r²SCAN+rVV10 predicts that the perovskite compound BaZrO₃ ((001) film at +3% biaxial strain, space group Ima2) (remark: not checked against measurements; its symmetry isn't settled) has an average Ba–ligand bond length of 3.000 Å, a shortest Ba bond length of 2.922 Å, an ECN of Ba of 11.8, a largest barium shift from the ideal position of 0.02 Å, an average Zr–ligand bond length of 2.125 Å and a shortest Zr bond length of 2.069 Å.
r²SCAN+rVV10 gives perovskite BaTiO3 ((001) film at +1% biaxial strain, space group Amm2) (remark: not checked against measurements) an average Ba–ligand bond length of 2.834 Å, a shortest Ba bond length of 2.762 Å, an ECN of Ba of 11.9, a largest barium shift from the ideal position of 0.11 Å, an average Ti–ligand bond length of 1.949 Å and a shortest Ti bond length of 1.857 Å.